Simulation summary

formula & case & method & remark & result \\
\hline
SiH4/a-InGaZnO4, clean amorphous surface & coverage 0.86 per nm², reacted: split into SiH3 (on O) and H (on Ga), 1 Si-H bond opened & r2SCAN+rVV10 & not checked against measurements; one small patch, and a learned potential made the glass; other products may be lower & energy of reactive adsorption from the gas phase, negative for exothermic adsorption -2.08 eV \\
clean Ir(111) surface & N atom (bonded to 2 C and Zr, and to Ir of the surface; one of 2 alike) of intact adsorbed Zr(NMe2)4, surface concentration Γ = 0.98 nm⁻² & r2SCAN+rVV10 & - & r(N-C) 1.47 Å; r(N-Zr) 2.38 Å; nitrogen–iridium bond distance to the surface 2.12 Å; height above the topmost non-hydrogen atom of the adsorbate-free surface 2.3 Å \\